Computed values

Within HSE06, a neutral Sb-on-Ir antisite (next to 6 La and 3 Sb) in LaIrSb (space group P31m) (27-atom cell, from the pure elements) (remark: doubtful: it includes the strain energy of another functional's geometry) is found to have a formation energy E$_f$ of 1.28 eV.
A Zn$_\text{Ag}$[0] center (site 2 of 3) in Sr$_2$Ag$_4$Zn$_3$In (space group P-4m2, no. 115) (relative to the pure elements, supercell of 30 atoms) was studied in OFR2 (remark: doubtful: it includes the strain energy of another functional's geometry), where its formation energy E$_f$ equals 0.05 eV.
A Va$_\text{In}$[0] center (site 1 of 2) in ordered In$_{0.75}$Ga$_{0.25}$Te (space group Cmmm, no. 65) (relative to the pure elements, supercell of 32 atoms) was studied in PBEsol, where its formation energy E$_f$ equals 0.41 eV.
A Va$_\text{Pt}$[0] center (11-fold site) in ScPt$_5$Si (space group P4/mmm, no. 123) (relative to the pure elements, supercell of 28 atoms) was studied in PBEsol, where its formation energy E$_f$ equals 2.14 eV.
Within MACE-MPA-0 (machine-learned potential), a Va$_\text{Te}$[0] center (site 3 of 3) in a sheet of Ta$_2$Te$_3$ (tantalum-rich, 30 atoms/cell) is found to have a formation energy E$_f$ of 1.91 eV.
Within PBEsol, a Ge$_\text{Si}$[0] center (site 3 of 6) in Si$_6$GeSn$_5$ (space group Cm, no. 8) (relative to the pure elements, supercell of 36 atoms) is found to have a formation energy E$_f$ of -0.16 eV.
Within PBEsol, a Va$_\text{Cu}$[0] center (site 2 of 3) in ZrCu$_9$In$_2$ (space group R-3m, no. 166) (relative to the pure elements, supercell of 36 atoms) is found to have a formation energy E$_f$ of 1.31 eV.
A neutral P vacancy in Li2BaCaP2 (space group P-3m1) (54-atom cell, from the pure elements) was studied in HSE06 (remark: doubtful: it includes the strain energy of another functional's geometry), where its formation energy E$_f$ equals 4.20 eV.
Within HSE06+D3(BJ), a Ta$_\text{Pt}$[0] center (next to 3 S and 3 Se) in TaPt$_2$S$_2$Se$_4$ (space group P3m1, no. 156) (relative to the pure elements, supercell of 36 atoms) (remark: doubtful: it includes the strain energy of another functional's geometry) is found to have a formation energy E$_f$ of -0.77 eV.
Within r2SCAN+SOC, an Al$_\text{As}$[0] center (next to 1 Al and 3 Ga) in ordered Ga$_{1.5}$Al$_{0.5}$NAs (space group Pm, no. 6) (relative to the pure elements, supercell of 32 atoms) (remark: doubtful: it includes the strain energy of another functional's geometry) is found to have a formation energy E$_f$ of 1.89 eV.
Within HSE06, a Va$_\text{N}$[0] center (site 5 of 6) in Cr$_3$HfTi$_2$N$_6$ (space group P3m1, no. 156) (relative to the pure elements, supercell of 48 atoms) (remark: doubtful: it includes the strain energy of another functional's geometry) is found to have a formation energy E$_f$ of 2.94 eV.
Within LDA, a C$_\text{i}$[0] center in Zr$_4$Ag (space group I4/mmm, no. 139) (zirconium-rich, 25 atoms/cell) (remark: doubtful: it includes the strain energy of another functional's geometry) is found to have a formation energy E$_f$ of -1.59 eV.
Within PBEsol, a neutral Si-on-Co antisite (next to 4 Co and 4 Si) in Co3Si (space group Fm-3m) (32-atom cell, Co-rich) is found to have a formation energy E$_f$ of 1.70 eV.
A Va$_\text{Cr}$[0] center (next to 9 Cr and 5 V) in V$_3$Cr$_5$ (space group P4/mmm, no. 123) (chromium-rich, 32 atoms/cell) was studied in r²SCAN, where its formation energy E$_f$ equals 3.32 eV.
Within PBEsol+D3(BJ), a Cd$_\text{i}$[0] center in ordered CdS$_{0.125}$Se$_{0.125}$Te$_{0.75}$ (space group R3m, no. 160) (relative to the pure elements, supercell of 48 atoms) (remark: doubtful: it includes the strain energy of another functional's geometry) is found to have a formation energy E$_f$ of 1.38 eV.
A Nb$_\text{Mo}$[0] center (next to 3 C and 3 N) in NbMo$_3$C$_2$N$_2$ (space group P-6m2, no. 187) (relative to the pure elements, supercell of 32 atoms) was studied in r2SCAN+D3(BJ), where its formation energy E$_f$ equals -0.94 eV.
Within HSE06, a H$_\text{i}$[0] center in FeNi$_2$ (space group P-62m, no. 189) (iron-rich, 27 atoms/cell) (remark: doubtful: it includes the strain energy of another functional's geometry) is found to have a formation energy E$_f$ of 0.11 eV.
A Va$_\text{In}$[0] center (site 4 of 5) in ordered In$_{2.5}$Al$_{0.5}$NAs$_2$ (space group P3m1, no. 156) (relative to the pure elements, supercell of 36 atoms) was studied in HSE06 (remark: doubtful: it includes the strain energy of another functional's geometry), where its formation energy E$_f$ equals 2.47 eV.
An Ag$_\text{Sc}$[0] center in Mg$_2$Sc$_2$Ag$_3$Zn (space group P-4m2, no. 115) (relative to the pure elements, supercell of 32 atoms) was studied in HSE06 (remark: doubtful: it includes the strain energy of another functional's geometry), where its formation energy E$_f$ equals 1.04 eV.
A Pd$_\text{Mo}$[0] center (next to 1 Mo and 11 Pd) in Mo$_3$Pd$_{13}$ (space group Amm2, no. 38) (molybdenum-rich, 32 atoms/cell) was studied in PET-OMAD-S (machine-learned potential), where its formation energy E$_f$ equals 0.02 eV.
Within SOGGA, a Va$_\text{Cd}$[0] center (site 4 of 4) in ordered Mg$_{0.125}$Cd$_{0.5}$Zn$_{0.375}$S (space group Pm, no. 6) (relative to the pure elements, supercell of 32 atoms) (remark: doubtful: it includes the strain energy of another functional's geometry) is found to have a formation energy E$_f$ of 4.11 eV.
Within r2SCAN+D3(BJ), a Hf$_\text{i}$[0] center in Hf$_3$PtSe$_8$ (space group P-3m1, no. 164) (relative to the pure elements, supercell of 36 atoms) is found to have a formation energy E$_f$ of -0.57 eV.
An As$_\text{i}$[0] center in ordered In$_{0.5}$Ga$_{0.5}$As (space group R3, no. 146) (relative to the pure elements, supercell of 32 atoms) was studied in PBEsol, where its formation energy E$_f$ equals 1.99 eV.
Within PBEsol, a neutral Ti vacancy in K2Ag2TiSe4 (space group C222) (36-atom cell, from the pure elements) (remark: doubtful) is found to have a formation energy E$_f$ of 6.53 eV.
A neutral Sn-on-Tl antisite in Tl2Sn2S3 (space group C2/c) (28-atom cell, from the pure elements) was studied in HSE06 (remark: doubtful: it includes the strain energy of another functional's geometry), where its formation energy E$_f$ equals 0.88 eV.
A neutral Zr vacancy in SnZr2MoS8 (space group C2/m) (24-atom cell, from the pure elements) was studied in PBEsol, where its formation energy E$_f$ equals 7.16 eV.
Within r2SCAN+rVV10, a Ta$_\text{Hf}$[0] center (next to 6 S) in Hf$_2$TaS$_4$Se$_2$ (space group P3m1, no. 156) (relative to the pure elements, supercell of 36 atoms) is found to have a formation energy E$_f$ of 2.19 eV.
Within BLYP+D3, an In$_\text{i}$[0] center in ordered In$_{0.375}$Ga$_{0.5}$Al$_{0.125}$Sb (space group Pm, no. 6) (relative to the pure elements, supercell of 32 atoms) (remark: doubtful: it includes the strain energy of another functional's geometry) is found to have a formation energy E$_f$ of 2.64 eV.
A Si$_\text{Hf}$[0] center in HfSiC$_2$ (space group Pmc2$_1$, no. 26) (relative to the pure elements, supercell of 32 atoms) was studied in r²SCAN, where its formation energy E$_f$ equals 1.34 eV.
Within HSE06, a Va$_\text{Ge}$[0] center in Pt$_2$Cu$_5$Ge (space group Pbam, no. 55) (relative to the pure elements, supercell of 32 atoms) (remark: doubtful: it includes the strain energy of another functional's geometry) is found to have a formation energy E$_f$ of 1.19 eV.
A Va$_\text{Mg}$[0] center in MgY$_2$SiO$_6$ (space group R-3, no. 148) (relative to the pure elements, supercell of 40 atoms) was studied in r2SCAN+D3(BJ), where its formation energy E$_f$ equals 9.18 eV.
Within LDA, a Va$_\text{Ge}$[0] center (site 3 of 4) in Sn$_3$Ge$_4$C (space group P3m1, no. 156) (relative to the pure elements, supercell of 32 atoms) (remark: doubtful: it includes the strain energy of another functional's geometry) is found to have a formation energy E$_f$ of 1.83 eV.